| Crystal | Symmetry | System | Theory | Remark | Result |
|---|---|---|---|---|---|
| Sc3AgIn2 | P-3m1 | - | DFT (PBEsol) | - | bulk modulus 81 GPa |
| Pd6Ge2Sb | P-62m | - | DFT (r2SCAN) | - | lattice constant a 7.029 Å; lattice constant c 3.347 Å; density 10.50 g/cm³; mean distance to the nearest neighbour 2.565 Å; shortest distance between two atoms 2.475 Å |
| full-Heusler ScPd2Sn(110) surface | - | 9.2 Å film | optB88-vdW | - | work function 4.04 eV |
| MgYGe(001) surface | I4/mmm | 22.7 Å film | WC | doubtful: it includes the strain energy of another functional's geometry | surface energy 0.98 J/m² |
| CrFe8Ge3 | P-1 | middle pair | DFT (r2SCAN) | - | density of states within about 0.4 eV of the Fermi level 0.552 states/eV per atom; spin polarisation near the Fermi level -9.98 %; net spin moment of the cell 37.61 μB; largest spin moment on one atom 2.504 μB |
| La3CSb(10-10) surface | P63/mmc | 12.1 Å film | DFT (r2SCAN) | - | mean distance to the nearest neighbour 2.735 Å; distance between the film's outermost nuclei 10.21 Å; shortest distance between two atoms 2.507 Å |
| YAuBi2 | P4/nmm | - | mTASK | - | computed band gap 0.00 eV |
| iron trigallide | P42/mnm | - | DD-RSH-CAM | - | computed widest gap near the Fermi level 0.594 eV; computed gap between filled and empty levels 0.594 eV |
| Ba3Hf3AsP5 | Cm | - | DFT (LDA) | doubtful: it includes the strain energy of another functional's geometry | energy of mixing from BaHfAs2 and BaHfP2 in the R-3m structure 1.258 meV/atom |
| ZrTiSn | I4/mmm | (100) surface, 4.0 Å film | DFT (PBEsol) | doubtful | largest spin moment on one atom 0.807 μB |
| HfZrBiSb(11-20) surface | P-3m1 | 4.1 Å film | DFT (r2SCAN) | doubtful | work function 4.48 eV |
| tetragonal PbTiO3 | P4mm | H substituting for O (1-fold site), 1 in 18 | OFR2 | doubtful: it includes the strain energy of another functional's geometry | substitution energy 4.43 eV |
| NbS2Br2 | C2/m | 2D form, 2 layers | r²SCAN+D3(BJ) | - | ionization potential 5.81 eV |
| CaLaPtSi | Pm | - | DFT (PBEsol) | - | volume 24.2 Å³ per atom |
| WPt6Au | P4/mmm | neutral W-on-Au antisite defect, 32-atom cell | DFT (r2SCAN) | - | mean outward shift of the defect site's first shell of neighbours -0.077 Å; largest shift of a host atom 0.115 Å |
| Nb2W6Mo3 | C2/m | - | hybrid DFT (HSE06) | - | computed band gap 0.00 eV |